| Compound | Space group | Case | Functional | Remark | Result |
|---|---|---|---|---|---|
| the gas-phase silylation Rh(CH2CHCH2)3 + SiH4 → Rh(CH2CHCH2)2(SiH3) + CH3CHCH2 | - | - | transition-state theory with Eckart tunneling on PBE0-D3(BJ)//ωB97X-D3(BJ) | not checked against measurements; part of the path wasn't followed, so the barrier may be higher | log10 of the rate constant in cm³ molecule⁻¹ s⁻¹ (100 °C, high-pressure limit) -20.4; log10 of the rate constant in cm³ molecule⁻¹ s⁻¹ (200 °C, high-pressure limit) -19.0; log10 of the rate constant in cm³ molecule⁻¹ s⁻¹ (300 °C, high-pressure limit) -18.0; log10 of the rate constant in cm³ molecule⁻¹ s⁻¹ (400 °C, high-pressure limit) -17.2 |
| fluorine substituting for oxygen in amorphous indium zinc oxide with In:Zn = 5:1 | - | O site, d(Zn–O) = 1.86, 1.98 Å and d(In–O) = 2.04 Å in the defect-free cell | HSE | a learned potential made the glass; not checked against measurements; one site in one model; the ion has left its site, so it's more like an interstitial near a neutral vacancy; includes a lasting rearrangement of the glass | transition level below conduction band (+1/-1) -0.73 eV |
| the reaction RuHCl(CO)3* + H* → RuCl(CO)3* + H2* on Ru(0001) | - | - | RPBE//rev-vdW-DF2 | a ligand is bound by another atom than usual; only an estimate, as no saddle converged | activation barrier from the separately adsorbed reactants 0.79 eV |
| CoSi2 | Fm-3m, No. 225 | V_Si^0 defect | RPBE on r²SCAN geometries | not checked against measurements | formation energy (against bulk Si) 2.00 eV |
| gaseous Ir(NH2) | - | name: amidoiridium | ωB97M-V//ωB97X-D3(BJ) | not a one-electron transition, so may not be a spectrum's first strong band | Ir 5d share of the orbital emptied by vertical ionization 100 %; root-mean-square radius of the orbital emptied by vertical ionization 1.0 Å |
| FKNb4O5 | P4/mmm, No. 123 | structure optimized with r2SCAN | HSE | - | mean Fermi velocity 6.11 ×10⁵ m/s |
| θ-Al2O3 | C2/m | vacancy of Al, charge 0, spin 3/2, on the Al site with 4 O at a mean 1.77 Å, about C2 symmetry, nucleus: Al with 4 O at 1.75 to 1.79 Å, 3.4 Å from the atom with the most spin, mean of 2 alike | DD-PBE0 on HSE06 geometries | the ground state is unsure | quadrupole coupling eQVzz/h of ²⁷Al -7.68 MHz; net spin on the atom (in its Voronoi cell) -0.004 electrons |
| TiHF3···AlH2F product complex formed by gas-phase ligand exchange between TiF4 and AlH3 | - | spin multiplicity 1 | ωB97X-D3(BJ) | - | Ti-F distance (bond that the reaction breaks) 2.02 Å; Ti-F Mayer bond order (bond that the reaction breaks) 0.38; Al-H distance (bond that the reaction breaks) 3.78 Å; Al-H Mayer bond order (bond that the reaction breaks) 0.00; Ti-H distance (bond that the reaction forms) 1.65 Å; Ti-H Mayer bond order (bond that the reaction forms) 0.98 |
| OH-terminated α-cristobalite SiO2(101) bearing 4.9 single Si–OH groups per square nanometer | - | Mo atom (in Cl3HMoS; bonded to 3 Cl and S, and to O of the surface) of the adsorbed product of the step O-MoCl4* + H2S → O-MoCl3(SH)* + HCl (earlier: MoCl5 binds at O-H and loses Cl as HCl), 0.61 nm⁻² coverage | HSE06 ΔSCF on r²SCAN+rVV10 geometries | not checked against measurements; the product may have lower forms; less sure, as electrons probably drifted into a level that the hole pulls down; about the mean of a spin-split line; functionals disagree widely; less sure for a transition metal in a compound | core-level Mo 3d5/2 binding-energy shift (relative to Mo bonded to 6 C in gaseous hexacarbonylmolybdenum) 4.02 eV |
| amorphous phase of In-Ga-Zn-O with 3:1:1 cation stoichiometry | - | In atom (bonded to 5 O; to 6 O without the defect; 3.81 Å from the defect) at an O vacancy (charge +2; the missing O was bonded to 3 In and 1 Ga; nearest metals Ga at 2.1 Å, In at 2.5 Å, In at 2.5 Å, In at 2.7 Å and In at 3.3 Å) | r²SCAN | not checked against measurements; a learned potential made the glass; without the cell's charged background, about 0.2 eV higher per unit of positive charge; with the core hole its sign may differ | initial-state In 1s binding-energy shift (relative to its element's mean in the defect-free film) 0.07 eV; initial-state In 1s binding-energy shift (relative to the same atom without the defect) -0.15 eV |
| CHCHCHC_ads → CCHCHC_ads + H_ads on silicon-terminated TiSi2(111) with the C54 structure | - | - | RPBE//rev-vdW-DF2 | the surface itself rearranges | activation barrier from the adsorbed reactant 1.14 eV |
| 4H-SiC(0001) surface with each topmost Si atom terminated by one H | - | band of the bend of SiH bonded to three C (6 modes per cell) at the reacting site after the step Si-H* + SiMe3(NMe2) → Si-SiMe3* + HNMe2, cell area 1.0 nm² | r²SCAN+rVV10 | the product may have lower forms; less sure, as it couples to atoms that were held | harmonic wavenumber of the band's lowest mode 781 cm-1; harmonic wavenumber of the band's highest mode 811 cm-1 |
| amorphous-phase InGaZnO4 | - | In atom (bonded to 5 O; to 6 O without the defect; 3.64 Å from the defect) at interstitial H (charge +1; as a hydroxyl; nearest metals Zn at 2.3 Å, In at 2.5 Å, In at 2.6 Å, Ga at 2.8 Å and Zn at 3.0 Å) | r²SCAN | such values missed their lab check, which had only other elements; a learned potential made the glass | quadrupole coupling C_Q of ¹¹⁵In 284 MHz; field-gradient asymmetry η 0.26 |
| gaseous Zr(allyl)Cl3 | - | name: (allyl)trichlorozirconium | ωB97M-V//ωB97X-D3(BJ) | not checked against measurements | vertical ionization energy 9.14 eV; adiabatic ionization energy 8.48 eV; vertical electron affinity 1.05 eV; adiabatic electron affinity 1.66 eV; anion vertical detachment energy 2.10 eV |
| substitutional Mo on one Si site 4.5 Å below the Si-terminated IrSi(011) surface | - | b < a < c setting | BEEF-vdW on rescaled rev-vdW-DF2 geometries | the same calculation in rev-vdW-DF2 missed its lab check on pure metals; a whole plane shifted sideways, so it may depend on the slab's size | substitution energy (Mo taken from solid Mo, Si returned to solid Si) 2.26 eV |
| substitutional O at the Ni site 2.1 Å below the Al/Ni-terminated NiAl(110) surface | - | O does not stay on-site when relaxed | rev-vdW-DF2 | this method missed its lab check on pure metals; metastable, as the impurity lies lower away from the site | substitution energy (O taken from gaseous H2O minus H2, Ni returned to ferromagnetic solid Ni) 1.07 eV; segregation energy (from the like site 4.2 Å deep, negative if this site is favored) -0.02 eV |
| amorphous phase of In-Ga-Zn-O with 1:1:2 cation stoichiometry | - | O atom (bonded to 2 In and 2 Zn; 2.55 Å from the defect) at an O vacancy holding one H (charge -1; as H on metal; the missing O was bonded to 3 In and 1 Zn; nearest metals Zn at 1.9 Å, In at 2.2 Å, In at 2.6 Å, In at 3.1 Å and Zn at 3.7 Å) | LAK on r²SCAN geometries | such values missed their lab check; a learned potential made the glass; metals trap two of the electrons, and in HSE06 such forms are almost never as stable as charge +1; includes a lasting rearrangement of the glass | quadrupole coupling C_Q of ¹⁷O 1.54 MHz |
| gaseous InH2(NMe2) | - | name: (dimethylamido)dihydridoindium | binary-encounter-Bethe (BEB) theory on Hartree-Fock orbitals with an ωB97M-V threshold | not checked against measurements | total electron-impact ionization cross section at 50 eV 12.1 Å²; total electron-impact ionization cross section at 70 eV 12.9 Å²; total electron-impact ionization cross section at 100 eV 12.6 Å²; total electron-impact ionization cross section at 200 eV 10.1 Å²; total electron-impact ionization cross section at 500 eV 6.08 Å²; total electron-impact ionization cross section at 1000 eV 3.74 Å² |
| single Ru adatom on the Cu(111) surface whose outermost layer is one-quarter W | - | - | GGA-PBEsol | the adatom is metastable, as it's lower once it enters or rearranges the surface; the added element's arrangement is assumed | distance to the nearest W atom (at its lowest site) 2.16 Å; height above the clean surface's outermost atom (at its lowest site) 1.75 Å; Bader charge (at its lowest site) -0.15 e; magnitude of its Hirshfeld spin moment (at its lowest site) 0.00 μB |
| the reaction CH2CHCH2* + O* → CH2CCH2* + OH* on Mo(111) | - | - | rev-vdW-DF2 | - | C-H distance in the transition state (breaking bond) 1.46 Å; H-O distance in the transition state (forming bond) 1.25 Å; magnitude of the transition state's imaginary frequency (rigid slab) 1452 cm-1; net Bader charge on the adsorbate in the transition state -1.71 e; zero-point correction to the forward barrier -0.17 eV |
| In-Zn-O in the amorphous phase (In:Zn at. ratio 1:1) | - | O atom (bonded to 3 In and 1 Zn; to 4 In without the defect; 1.55 Å from the defect) at an O vacancy (charge +2; the missing O was bonded to 3 In and 1 Zn; nearest metals Zn at 2.1 Å, In at 2.2 Å, In at 2.5 Å, In at 2.7 Å and Zn at 3.4 Å) | HSE06 on r²SCAN geometries | such values missed their lab check; a learned potential made the glass | quadrupole coupling C_Q of ¹⁷O -2.44 MHz |
| amorphous HfO2 with 6.7 OH per nm² | - | reaction C3H7O* → C3H6 + O* + H* at a full inhibitor layer of isopropanol (bound by iPrOH + OH* → C3H7O* + H2O; 5.0 per nm²), 1.19 nm² cell | transition-state theory on r²SCAN+rVV10 | this method missed its lab check on layers' densities and losses; a lower path may exist; one patch of a glass that a learned potential made; the loss may only thin the layer; with estimated vibrations | log10 of the net rate per site in s⁻¹, ignoring competing reactions (150 °C) -8.6; log10 of the net rate per site in s⁻¹, ignoring competing reactions (250 °C) -4.5; log10 of the net rate per site in s⁻¹, ignoring competing reactions (350 °C) -1.6; log10 of the net rate per site in s⁻¹, ignoring competing reactions (450 °C) 0.4 |
| the gas-phase dissociative ionization e⁻ + RuOF → RuO + F⁺ + 2 e⁻ | - | - | r²SCAN-D4//ωB97X-D3(BJ) | not checked against measurements; a ground state's spin is unsure | thermochemical threshold energy at 0 K 22.02 eV |
| polar o-ZrO2 co-doped on the cation sublattice with Ga (3.12%) and Nb (3.12%) | - | zero stress, single Zr30GaNbO64 SQS, homogeneous polarization switching via the tetragonal phase | LDA | the same calculation in r2SCAN+rVV10 missed its lab check; real films switch at far lower fields | intrinsic coercive field from the path's steepest slope (forward) 7.9 MV/cm; intrinsic coercive field from the path's steepest slope (backward) 8.5 MV/cm |
| Co–As pair (neutral atoms, isolated) | - | lowest electronic state found, relative to the separated-atom limit | scalar-relativistic LDA | not checked against measurements | interaction energy (0.25 Å apart) 9222.5 eV; interaction energy (0.3 Å apart) 6028.6 eV; interaction energy (0.35 Å apart) 4087.3 eV; interaction energy (0.4 Å apart) 2755.2 eV; interaction energy (0.45 Å apart) 1919.0 eV; interaction energy (0.5 Å apart) 1383.0 eV |
| fluorinated anatase TiO2(101), with 5.2 terminal F and 5.2 bridging F per nm² | - | etch step *TiF2 + *O + HF(g) + H2O(g) → *TiF2-F + *O-H + H2O(g) (HF splitting its H-F bond over TiF2 and O, with H2O as the proton's relay), 1.16 nm² surface cell | HSE06-D3(BJ)//r²SCAN+rVV10 | not checked against measurements; the product is barely a minimum | reaction energy (from the separated reactants to the adsorbed products, before desorption) 0.06 eV; desorption energy of the gaseous product 0.69 eV |
| gas-phase dissociation BMe(OH2)⁺ → B(OH2) + CH3⁺ | - | - | ωB97M-V//ωB97X-D3(BJ) | not checked against measurements | dissociation energy at 0 K 7.23 eV |
| electron-induced dipolar dissociation of gaseous BCl2(O2CH) into Cl⁻ and BCl(O2CH)⁺ | - | - | r²SCAN-D4//ωB97X-D3(BJ) | not checked against measurements | thermochemical threshold energy at 0 K 8.40 eV |
| an N dangling bond (backed by three Ga) near the interface of SiO2 on the polar faces of GaN | - | 1.0 Å into the GaN from interface 2, the N face, (000-1), of GaN against SiO2, total charge 0, reaction: among the atoms of N-H + H′2, a step that breaks H-H and forms N-H and Si-H | r²SCAN + transition-state theory with a kT/h prefactor | one path at one site in one model; a more direct path may be much lower; not checked against measurements | log10 of the zero-point-corrected forward rate per second (at 125 °C) 2.1; log10 of the zero-point-corrected forward rate per second (at 400 °C) 6.8; log10 of the zero-point-corrected reverse rate per second (at 125 °C) 5.6; log10 of the zero-point-corrected reverse rate per second (at 400 °C) 8.8 |
| bare NiSi (010) substrate (Pnma axes, b < a, c) | - | surface Ni atom (bonded to 5 Si, and to Ni of the adsorbate; 0.1 Å below the adsorbate-free surface's top heavy atom) beside reacted Ni(CO)4 (split into C3NiO3 (on Ni and Si) and CO (on Ni)), 0.89 nm⁻² coverage | RPBE ΔSCF on r²SCAN+rVV10 geometries | its lab check passed, but had no case like this; the thin slab distorts; the surface is metastable, as it has a lower form; its calibration, in a metal, may not carry over; other products may be lower | core-level Ni 2p3/2 binding energy (from the Fermi level, calibrated to one measured line) 852.97 eV |
| amorphous Si3N4 with 4.3 NH2 and 4.3 NH per nm² | - | butanoic acid adsorbed, 1.16 nm² cell | rev-vdW-DF2//r²SCAN+rVV10 | not checked against measurements; one patch of a glass that a learned potential made; the slab has a lower form | molecular adsorption energy (negative if bound) -1.03 eV |
| electron-induced heterolysis GaF(OH) → GaF⁺ + OH⁻ in the gas phase | - | - | B2GP-PLYP-D3(BJ)//ωB97X-D3(BJ) | not checked against measurements | thermochemical threshold energy at 0 K 10.70 eV |